When ThCr2Si2-type YIr₂Si₂ is calculated with RPBE (remark: not checked against measurements), the ballistic conductance per unit area across the (001) plane is 0.547 ×10¹⁵ S/m², the ballistic conductance per unit area across the (100) plane is 0.387 ×10¹⁵ S/m², the ballistic conductance per unit area across the (110) plane is 0.372 ×10¹⁵ S/m², the ballistic conductance per unit area across the (101) plane is 0.415 ×10¹⁵ S/m², the ballistic conductance per unit area across the (111) plane is 0.398 ×10¹⁵ S/m² and the ballistic conductance per area, mean over all planes is 0.444 ×10¹⁵ S/m².
When gaseous Fe(iPr-fmd)3 (iPr-fmd: N,N'-diisopropylformamidinato) is calculated with PBE0-D3(BJ) (remark: a ground state's spin is unsure), the dipole moment of the molecule, μ is 0.51 D, the highest occupied molecular orbital (HOMO) energy is -5.47 eV, the computed ΔE_HOMO-LUMO is 3.62 eV, the E_ZPVE is 1705.0 kJ mol⁻¹, the standard-state entropy at 298 K is 909 J/(mol K) and the strongest IR band position (harmonic) is 1639 cm-1.
We ran RPBE on N_1 on Ni(111) and found that its d_min(adatom–Ni) at the lowest-energy adsorption site is 1.76 angstrom, its Δz from the clean surface's topmost atom, at the most stable binding site is 1.08 angstrom, its atoms-in-molecules (AIM) charge at the lowest-energy site is -0.82 e, its unsigned Hirshfeld spin moment of the adatom in its ground-state adsorption site is 0.02 μB and its ΔE(hcp − fcc) is 0.036 eV.
When the reaction Ge (second layer) + Si (top layer) → Ge (top layer) + Si (second layer) (direct exchange between the top two layers; the two bonded atoms swap places directly, with no adatom or vacancy to help) on Cl-covered Si(001)-2×1 (2.36 nm² cell) is calculated with transition-state theory on r2SCAN+rVV10 (remark: not checked against measurements), the log10 k (k in s⁻¹) at 400 °C is -13.2, the log10 k (k in s⁻¹) at 600 °C is -7.0, the log10 k (k in s⁻¹) at 800 °C is -3.2 and the log10 k (k in s⁻¹) at 1000 °C is -0.6.
When the reaction Co(py)* + 2 Cl* → Co vacancy + CoCl2(py)(g) (py = pyridine) at a top Co atom (originally bonded to 5 Cl) on CoCl₂(101̄4) facet (surface unit cell of 1.49 nm²) is calculated with rev-vdW-DF2//r2SCAN+rVV10 (remark: not checked against measurements), the energy required for desorption of the etch product is 1.96 eV.
When a carbon atom occupying an aluminum lattice site (C_Al) in alpha-Al₂O₃ (charge +3, spin 1, about C1 symmetry, nucleus: Al with 6 O at 1.84 to 2.03 Å, 2.0 Å from the atom with the most spin) is calculated with DD-PBE0 on HSE06 geometries, the e²qQ/h of ²⁷Al is 5.58 MHz and the integrated spin magnetization in the atom's Voronoi volume is -0.011 electrons.
We ran PBE0-D3(BJ)//ωB97X-D3(BJ) on the gas-phase dissociation Si(CH2SiMe3)F3 → Si(CH2SiMe3)F2 + F (remark: not checked against measurements) and found that its energy required to break the bond at T = 0 K is 6.76 eV.
We ran HSE06 on Pca2_1 ZrO₂:(Gd,Si) with 6.25% Gd and 3.12% Si on the cation sublattice and 1.56% charge-compensating V_O on the O sublattice (fully relaxed (zero stress), one Zr₂₉Gd₂SiO₆₃ SQS realization, single ferroelectric domain, Voigt axes 1 ∥ long lattice vector and 3 ∥ P counted from fluorite) (remark: not checked against measurements; functionals disagree widely) and found that its d33 is -0.1 pm/V and its d33,f with in-plane substrate clamping, along c is -1.07 pm/V.
When Gd,Ta-codoped polar orthorhombic ZrO₂ (Pca2₁) with 12.5% Gd and 12.5% Ta on the cation sites (zero stress, one Zr₂₄Gd₄Ta₄O₆₄ SQS supercell, coherent switching, oxygen moving across the cation planes, Pbcm pathway) is calculated with LDA (remark: the same calculation in r2SCAN+rVV10 missed its lab check; real films switch at far lower fields), the intrinsic Ec from the steepest slope of the path (forward) is 14.7 MV/cm and the homogeneous-switching coercive field from the path's steepest slope, backward is 15.7 MV/cm.
We ran HSE06 on r2SCAN geometries on an O atom (bonded to 1 In and 2 Zn; 3.82 Å from the defect) at interstitial H (charge -1; as H on metal; nearest metals Zn at 1.7 Å, In at 2.0 Å, Zn at 2.4 Å, Zn at 3.1 Å and Ga at 3.3 Å) in amorphous In-Ga-Zn-O (In:Ga:Zn = 1:1:4) (remark: such values missed their lab check; a learned potential made the glass; usually not the lowest form at this charge) and found that its ¹⁷O quadrupolar coupling constant C_Q is 4.65 MHz.
When a surface Ti atom (bonded to 8 Si, and to F of the adsorbate; level with the adsorbate-free surface's top heavy atom) beside intact adsorbed hexafluoroacetylacetone (enol) on pristine C54 TiSi₂(001) (θ = 0.64 nm⁻²) is calculated with r2SCAN+rVV10 (remark: the thin slab distorts; the surface is metastable, as it has a lower form), the smallest bonded Ti–Si distance is 2.54 angstrom, the max. Ti-Si bond distance is 2.93 angstrom and the Ti(surface)-F(adsorbate) bond distance is 2.26 angstrom.
When the gas-phase dissociative electron attachment e⁻ + Te(vinyl)Cl → TeCl⁻ + C2H3 is calculated with CCSD(T)//ωB97X-D3(BJ) (remark: not checked against measurements), the 0 K thermochemical limit for the reaction is 0.28 eV.
We ran LDA on nonstoichiometric wurtzite-type Zn₀.₆₇Mg₀.₃₃O in which 4.17% of the oxygen positions are left empty and uncompensated (zero stress, one Zn₃₂Mg₁₆O₄₆ special quasirandom structure (SQS)) (remark: not checked against measurements) and found that its unit-cell parameter a is 3.186 angstrom and its cell parameter c is 5.063 angstrom.
We ran DD-RSH-CAM on C on Zr's site in HfZrO4 (P21) (an ordered alloy) and found that its C–O nearest-neighbour bond length for charge -3 is 1.37 angstrom, its off-centre displacement of the C atom at charge -3 is 1.58 angstrom, its C–O nearest-neighbour bond length for charge -4 is 1.35 angstrom and its off-centre displacement of the C atom at charge -4 is 1.63 angstrom.
We ran harmonic transition-state theory on rev-vdW-DF2 on the surface reaction RuO(OH)_ads + H_ads → RuO_ads + H₂O_ads on Al-terminated RuAl(100) (remark: this method missed its lab check on barriers; a lower path, on which other bonds change too, may exist; only an estimate, as no saddle converged) and found that its log10 of the forward rate constant in s⁻¹ at 200 °C, per site at unit coverages is 1.7, its log10 of the forward rate constant in s⁻¹ at 300 °C, per site at unit coverages is 3.8 and its log10 of the forward rate constant in s⁻¹ at 400 °C, per site at unit coverages is 5.2.
We ran HSE06 on an In atom (bonded to 7 O at 2.08 to 2.48 Å; 4.8 Å into the amorphous In3GaZn2O8 from the interface) in a stack of all-amorphous HfO₂-on-In₃GaZn₂O₈ stack (remark: one small model of the interface) and found that its ground-state IAO charge of In is 1.18 e.
We ran PBEsol on a substitutional ruthenium impurity (Ru_Si) in Si-I (zero net charge) (remark: from a small supercell, whose images affect the defect strongly) and found that its separation between the ruthenium atom and each of its 4 nearest silicon atoms is 2.30 angstrom and its Ru–Si bond-stretching stiffness for each of the 4 Si atoms closest to Ru is 10.3 eV/Å².
When Pca2_1 HfO₂:(Al,Ce) with 12.5% Al and 6.25% Ce on the cation sublattice and 3.12% charge-compensating V_O on the O sublattice (zero stress, one Hf₂₆Al₄Ce₂O₆₂ special quasirandom structure (SQS)) is calculated with r2SCAN (remark: the cell is held, and may deform if free), the average clamped static dielectric constant is 27.9, the εaa(0) at fixed strain, a being the long axis is 21.3, the b-axis static k value at fixed strain is 26.2 and the static k value along the polar c axis at fixed strain is 36.2.
We ran RPBE at r2SCAN's lattice on the hydrogen–carbon complex (Hᵢ–C_P) in ZB InP (charge 0, C3v symmetry, local vibrational mode: the 3rd highest of 4, 2-fold degenerate) and found that its harmonic frequency calculated in the 64-atom host supercell with one k-point is 517 cm-1.
When a molybdenum atom occupying an indium lattice site (Mo_In) in bixbyite In₂O₃ (Ia3̄, #206) (In site with 6 O ligands, mean bond length 2.19 Å, net spin moment 1 μB when the charge is +2 and 2 μB when it is +1, metastable geometry at charge +2) is calculated with HISS (remark: the host also self-traps holes; such barriers missed their lab check, and real ones can be far lower), the Marcus activation energy for hole capture by the defect in charge state +1 is 0.44 eV.
We ran r2SCAN on a gold atom occupying a silicon lattice site (Au_Si) in alpha-quartz SiO₂ (charge -1, atom: Si with 4 O at 1.60 to 1.63 Å, 3.1 Å from the defect) and found that its ground-state partial charge on silicon from Bader analysis is 3.21 e and its change in Si Bader charge relative to the perfect crystal is -0.02 e.
When gaseous Se(OH)(OiPr)⁻ (doublet, anion of: hydroxo(isopropoxo)selenium) is calculated with ωB97X-D3(BJ), the minimum center–ligand bond length r(Se–O) is 1.984 angstrom, the longest Se–O distance from the central atom to a ligand is 2.018 angstrom and the O-Se-O bond angle is 162 degrees.
When a silicon atom occupying a zirconium lattice site (Si_Zr) in monoclinic ZrO₂ (P2₁/c, #14) (q = 0, point group C1) is calculated with r2SCAN (remark: the structure may be metastable in r2SCAN), the mean separation of the defect's silicon atom from 3 neighbouring oxygen atoms is 1.655 angstrom and the total spin magnetic moment is 0 μB.
We ran r2SCAN with semicore states on an O atom (bonded to 1 In and 2 Ga at 1.84 to 2.31 Å) in amorphous In-Ga-Zn-O (In:Ga:Zn = 2:1:1) (melt-quench model no. 5, without defects) (remark: such values missed their lab check; a learned potential made the glass) and found that its ¹⁷O quadrupolar coupling constant C_Q is 4.33 MHz.
When a dangling bond on twofold Al-coordinated O with H added near the interface between amorphous Al₂O₃ and a MoS₂ monolayer (1.8 Å into the a-Al₂O₃ from interface 1) is calculated with HSE06+D3(BJ) (remark: one site in one model), the total spin magnetic moment (q = 0) is 0.00 μB.
When a near-interface Si dangling bond backed by three N, Si₃N₄ on the polar faces of GaN (1.0 Å into the amorphous Si3N4 from interface 2, the N face, (000-1), of GaN against Si3N4, total charge 0, reaction: Si• + HF → Si-F + H) is calculated with HISS + transition-state theory with a kT/h prefactor (remark: one path at one site in one model; the released atom ends up bonded, not free; not checked against measurements), the lg(kf/s⁻¹), ZPE-corrected, at 125 °C is 9.6 and the lg(kf/s⁻¹), ZPE-corrected, at 400 °C is 11.2.
We ran CCSD(T)//ωB97X-D3(BJ) on the gas-phase dissociative ionization e⁻ + GaMe2Cl → GaMe2⁺ + Cl + 2 e⁻ (remark: not checked against measurements) and found that its 0 K thermochemical limit for the reaction is 10.69 eV.
We ran r2SCAN on substitutional F at the O site in a-InGaZnO with In:Ga:Zn = 5:1:3 (on O site, pre-defect bond distances 2.06 Å to Zn and 2.09/2.12/2.46 Å to In, EC − EF = 0, w.r.t. ½F₂ and ½O₂) (remark: a learned potential made the glass; not checked against measurements; one site in one model; in a larger cell the conduction band may take its electrons) and found that its formation energy of the defect in the -1 charge state is 0.39 eV.
When a Ga atom (bonded to 5 O at 1.86 to 2.14 Å) in amorphous In-Ga-Zn-O (In:Ga:Zn = 4:2:3) (melt-quench model no. 3, without defects) is calculated with LAK on r2SCAN geometries (remark: such values missed their lab check; a learned potential made the glass), the ⁷¹Ga quadrupole coupling constant (C_Q) is -18.3 MHz.
When the gas-phase reaction Al(CH3CH(CH2)CH3)2(dmap) → Al(CH3CH(CH2)CH3)2 + dmap (dmap: 1-dimethylamino-2-propoxide) is calculated with rev-vdW-DF2//PBE0-D3(BJ) (remark: not checked against measurements), the ΔH_298K of reaction is 504.7 kJ mol⁻¹.
When the gas-phase formation of SiH₂ClOCH₃ and HCl from SiH₂Cl₂ and CH₃OH by protonolysis is calculated with PW6B95-D3(BJ)//ωB97X-D3(BJ) (remark: the same calculation in ωB97M-V missed its lab check on activation energies; part of the path wasn't followed, so the barrier may be higher), the ΔH‡(298 K) relative to separated reactants on the singlet surface is 36.8 kJ mol⁻¹.
When a kink in the A-type step on the (111) surface of Cu (Fm3̄m, #225) (modeled as a stepped and kinked (659) surface, not reconstructed, inter-kink distance = 8.8 Å, terrace width = 8.3 Å) is calculated with RPBE on rescaled PBEsol geometries (remark: the same calculation in r2SCAN+rVV10 missed its lab check), the E_kink is 117 meV, the average thermal kink spacing estimated at 25 °C for non-interacting kinks is 12 nm, the average thermal kink spacing estimated at 200 °C for non-interacting kinks is 2.5 nm and the average thermal kink spacing estimated at 400 °C for non-interacting kinks is 1.2 nm.